Calculated properties

hexagonal Ca3SbN(10-10) [P63/mmc, No. 194] was studied in r2SCAN+rVV10 (remark: may be polar), where its surface formation energy equals 1.1 J m⁻².
tetragonal Ba4OF6(100) [P42/nmc, No. 137] was studied in r²SCAN, where its surface formation energy equals 0.5 J m⁻².
Within r2SCAN+rVV10, the (100) surface of orthorhombic lead(II) sulfide (PbS) [Pnma, No. 62] is found to have a surface formation energy of 0.3 J m⁻².
Within r2SCAN+rVV10, the (102) surface of InNb3O9 [P21] is found to have a surface formation energy of 1.0 J m⁻².
chalcopyrite AuInSe2(110) was studied in r²SCAN (remark: perhaps lowered by a distortion), where its surface formation energy equals 0.1 J m⁻².
Within r²SCAN, the (105) surface of SrBi2Ta2O9 [I4/mmm] (another cut) (remark: perhaps lowered by a distortion) is found to have a surface formation energy of 1.2 J m⁻².
Within r²SCAN, monoclinic Ag2MgSiSeS3(010) [Cm, No. 8] is found to have a surface formation energy of 0.5 J m⁻².
Within r²SCAN, rhombohedral V3N2(11-26) [R-3c, No. 167] is found to have a surface formation energy of 2.5 J m⁻².
The (112) surface of LiRa3Ti5Ta3O21 [Cmc21] was studied in r²SCAN, where its surface formation energy equals 1.1 J m⁻².
The (001) surface of orthorhombic tin(II) chloride fluoride (SnClF) [Pnma, No. 62] was studied in r2SCAN+rVV10, where its surface formation energy equals 0.1 J m⁻².
The (221) surface of L12 TiPd3 [Pm-3m] was studied in r²SCAN, where its surface formation energy equals 1.9 J m⁻².
Within r²SCAN, tetragonal NbNi5Cu2(112) [I4/mmm, No. 139] (spin polarisation off) is found to have a surface formation energy of 2.4 J m⁻².
monoclinic Cs4P2Se9(20-1) [C2/c, No. 15] was studied in r2SCAN+rVV10, where its surface formation energy equals 0.3 J m⁻².
orthorhombic CdSnAsP(001) [I212121, No. 24] was studied in r²SCAN, where its surface formation energy equals 0.6 J m⁻².
orthorhombic BaLaCuS3(301) [Pnma, No. 62] was studied in r²SCAN, where its surface formation energy equals 0.6 J m⁻².
Within r²SCAN, monoclinic YBC(11-1) [C2/m, No. 12] is found to have a surface formation energy of 1.0 J m⁻².
monoclinic Zr2Ti2N3(001) [C2/m, No. 12] was studied in r²SCAN, where its surface formation energy equals 2.1 J m⁻².
Within r2SCAN+rVV10, the (001) surface of In3AsS3 [Cm] (remark: perhaps lowered by a distortion) is found to have a surface formation energy of 0.6 J m⁻².
Within r²SCAN, the (311) surface of Zr5O2N [C2/c] is found to have a surface formation energy of 1.7 J m⁻².
perovskite lutetium nickelate(010) [Pnma, No. 62] was studied in r²SCAN, where its surface formation energy equals 1.6 J m⁻².
tetragonal Na2ZnSnS4(101) was studied in r²SCAN (remark: perhaps lowered by a distortion), where its surface formation energy equals 0.4 J m⁻².
The (11-20) surface of K3SbSe4 [R3c] was studied in r2SCAN+rVV10, where its surface formation energy equals 0.3 J m⁻².
Within r2SCAN+rVV10, the (100) surface of padmaite (BiPdSe) is found to have a surface formation energy of 0.7 J m⁻².
The (10-13) surface of CdI2-type GeI2 [P-3m1] was studied in r2SCAN+rVV10, where its surface formation energy equals 0.2 J m⁻².